When ZrSSe on HfSe₂ with the Se plane at the interface (Se-Zr-S upward), AbC AbC stacking (anion positions in capital letters, lowest plane first, strained to remove the lattice mismatch) is calculated with optB86b-vdW (remark: not checked against measurements; sensitive to the choice of valence shells), the interlayer spacing between the facing atomic planes is 2.997 Å.
We ran DFT-LDA on an antiparallel bilayer of GaSe-type InTe in AbbA BaaB stacking (sites lettered from the bottom, anions in capitals) (remark: not checked against measurements) and found that its interlayer spacing between the facing atomic planes is 3.165 Å, its interlayer shear mode of rigid layers is 12.2 cm-1 and its interlayer breathing mode of rigid layers is 22.7 cm-1.